Computed values

With transition-state theory on ωB97M-V//r2SCAN+rVV10, we obtain for the reaction O-H* + Hf(NMe2)4 → O-Hf(NMe2)3* + HNMe2 (Hf(NMe2)4 = tetrakis(dimethylamido)hafnium) at a full inhibitor layer of aniline (bound by aniline + OH* → C6H6N* + H2O; 4.6 per nm²), less one molecule per cell, on hydroxylated monoclinic HfO2(-111) surface with 2.3 terminal and 2.3 bridging OH groups per nm² (1.31 nm² cell, gas at 10 Pa) (remark: not checked against measurements; a higher saddle may lie on the way; from a constrained structure, not a true saddle; with estimated vibrations) an Arrhenius activation energy of the surface reaction starting from the adsorbed state at 250 °C of 3.55 eV, a log k (base 10, k in s⁻¹) for the surface reaction from the adsorbed state at 250 °C of -27.6 and a log10 of the reactive sticking coefficient at 250 °C of -39.4.